Calculated properties

Task: estimate the PBEsol on HSE06 geometries result for interstitial O in MgO (Fm-3m) (charge +1, spin 1/2, about C2h symmetry, nucleus: Mg with 6 O at 1.94 to 2.17 Å, 1.95 Å from the atom with the most spin, mean of 4 alike).
Answer: quadrupole coupling eQVzz/h of ²⁵Mg -8.72 MHz and net spin on the atom (in its Voronoi cell) -0.001 electrons